[r2SCAN+rVV10] YbAuSi [#44]: elongation of the Wulff polyhedron = 1.04, flatness of the Wulff polyhedron = 1.17, area fraction of the dominant facet family in the Wulff shape = 43 %, ⟨γ⟩_Wulff = 1.313 J/m^2, formation energy ΔE_f for a 5 nm crystallite = -0.628 eV per atom, equilibrium crystal shape (ECS) sphericity Ψ = 0.93
[r2SCAN] MgTiF6 [R-3]: volumetric mass density = 2.93 g/cc, E_compound − E_competing phases = -63 meV/atom, cohesive energy per atom = 5.22 eV per atom